r2SCAN run on trigonal Tl₂TiF₆ in P3̄m1 finished: total magnetic moment per atom = 0.0 Bohr magnetons per atom
r2SCAN run on trigonal NaGaTi₂O₂ in P3̄m1 finished: total magnetic moment per atom = 0.0 Bohr magnetons per atom
r2SCAN+rVV10 run on orthorhombic ZrBr₂Cl in Cmcm finished: total magnetic moment per atom = 0.0 Bohr magnetons per atom
rev-vdW-DF2 run on MgIBr in R3m finished: total magnetic moment per atom = 0.0 Bohr magnetons per atom
r2SCAN run on rhombohedral (H₃O)PbI₃ in R3c finished: total magnetic moment per atom = 0.0 Bohr magnetons per atom
PBEsol run on trigonal Pd₂B in P3̄m1 finished: total magnetic moment per atom = 0.0 Bohr magnetons per atom
r2SCAN+rVV10 run on trigonal MgSb₂Te₃I₂ in P3̄m1 finished: total magnetic moment per atom = 0.0 Bohr magnetons per atom
r2SCAN+rVV10 run on Re3SnAs6 in Cmce finished: total magnetic moment per atom = 0.0 Bohr magnetons per atom
r2SCAN run on orthorhombic CsGaGe₂O₆ in C222₁ finished: total magnetic moment per atom = 0.0 Bohr magnetons per atom
r2SCAN run on monoclinic NbSiO₃(PO₄) in P2₁ finished: total magnetic moment per atom = 0.0 Bohr magnetons per atom
r2SCAN run on tetragonal SrZn₃ZrN₄ in P4₂/m finished: total magnetic moment per atom = 0.0 Bohr magnetons per atom
r2SCAN run on cubic KSb₂ in Fd3̄m finished: total magnetic moment per atom = 0.0 Bohr magnetons per atom
r2SCAN+rVV10 run on hexagonal LiSr₂CuAs₂ in P6̄m2 finished: total magnetic moment per atom = 0.0 Bohr magnetons per atom
optB86b-vdW run on MgHgBr4 in R-3m finished: total magnetic moment per atom = 0.0 Bohr magnetons per atom
r2SCAN run on trigonal RbKTeO₃ in P3̄ finished: total magnetic moment per atom = 0.0 Bohr magnetons per atom
r2SCAN run on tetragonal RhIn₃ in P4₂/mnm finished: total magnetic moment per atom = 0.0 Bohr magnetons per atom
r2SCAN run on tetragonal CsRu₂As₂ in I4/mmm finished: total magnetic moment per atom = 0.0 Bohr magnetons per atom
r2SCAN run on hexagonal ThMgAlH in P6̄m2 finished: total magnetic moment per atom = 0.0 Bohr magnetons per atom
r2SCAN+D4 run on monoclinic P₂Te₄O₁₃ in P2₁/c finished: total magnetic moment per atom = 0.0 Bohr magnetons per atom
r2SCAN run on hexagonal ZrPtP in P6̄m2 finished: total magnetic moment per atom = 0.0 Bohr magnetons per atom
r2SCAN run on Li3PH2 in R3c finished: total magnetic moment per atom = 0.0 Bohr magnetons per atom
r2SCAN+rVV10 run on trigonal Li₂PbS₂ in P3̄m1 finished: total magnetic moment per atom = 0.0 Bohr magnetons per atom
r2SCAN run on rhombohedral Na₃TbCl₆ in R3̄ (remark: 4f moments left out) finished: total magnetic moment per atom = 0.0 Bohr magnetons per atom
PBE run on tetragonal Li₂ScCuAl₄ in P4/mmm finished: total magnetic moment per atom = 0.0 Bohr magnetons per atom